First-principles data

hybrid DFT (HSE06) run on rhombohedral PbGe3Te4 (R3m), under 2 GPa pressure finished: computed band gap = 0.78 eV
hybrid DFT (HSE06) run on trigonal BeMn2Se2Te (P3m1) (remark: not the ground state) finished: computed band gap = 1.99 eV
hybrid DFT (HSE06) run on monoclinic Cu2Sn2Te3 (P21/c), under 2 GPa pressure finished: computed band gap = 0.00 eV
HSE06+D3(BJ) run on monoclinic C13H10N4Te5 (C2) finished: computed band gap = 1.88 eV
hybrid DFT (HSE06) run on trigonal Pb2Hg2SSe3 (P3m1) finished: computed band gap = 1.02 eV
GAM run on Ag4WO5 (I4/m) finished: computed band gap = 0.53 eV
hybrid DFT (HSE06) run on orthorhombic Pd4In (Imma) finished: computed band gap = 0.00 eV
PBE0 run on Sr2TeSe2 (I4/mmm) finished: computed band gap = 2.09 eV
GW (G0W0 from r²SCAN) run on rhombohedral MgB2GeO6 (R-3), shear strain of +4.5% between the [1-100] and [0001] directions finished: computed band gap = 7.61 eV
r²SCAN+rVV10 run on tetragonal Mn2IrRh2PtAl2 (P-4m2), P-4m2-ordered, unlike-pair fraction 33% finished: computed band gap = 0.00 eV
hybrid DFT (HSE06) run on Lu4SiSe3 (I4/mmm), on the lattice of Y4SiSe3 finished: computed band gap = 0.00 eV
DFT (LDA) run on tetragonal Y2CuZn4Ga3 (P-4m2) finished: computed band gap = 0.00 eV
HISS run on HfO2 (P42/nmc) finished: computed band gap = 7.15 eV [lab value: HfO2 (amorphous): band gap 5.7 eV (electron energy loss spectroscopy)]
hybrid DFT (HSE06) run on monoclinic Y4Au4SiGe3 (Cm), -2.4% (010) biaxial strain finished: computed band gap = 0.00 eV
DFT (LDA) run on tetragonal Ni5AlAs (P4/mmm) finished: computed band gap = 0.00 eV
HISS run on orthorhombic Mg3MnO4 (Pmmm) finished: computed band gap = 5.18 eV
r²SCANh run on tetragonal BaAgAsS4 (I-4) finished: computed band gap = 2.88 eV
hybrid DFT (HSE06) run on perovskite BiInO3 (Pna21), +2.25% biaxial (100) strain at constant perpendicular cell length finished: computed band gap = 4.19 eV
hybrid DFT (HSE06) run on hexagonal MnNi5 (P-62m) finished: computed band gap = 0.00 eV
DFT (LDA) run on tetragonal Rb2IrBr5 (P4/mmm), lattice parameters set to Cs2IrBr5 values finished: computed band gap = 0.00 eV
r²SCAN+rVV10 run on HMnOI (Pmc21) finished: computed band gap = 1.68 eV
rev-vdW-DF2 run on trigonal Cr2PdTe6 (P-31m), -0.5% uniaxial strain parallel to [11-20] finished: computed band gap = 0.00 eV
DFT (LDA) run on orthorhombic In2W3O12, +3% (001) biaxial strain finished: computed band gap = 4.21 eV
GW (G0W0 from r²SCAN) run on beta-SnS (Cmcm), +1% (010) biaxial strain finished: computed band gap = 1.01 eV [lab value: unstrained SnS (orthorhombic, Pnma): band gap 1.09 eV (300 K)]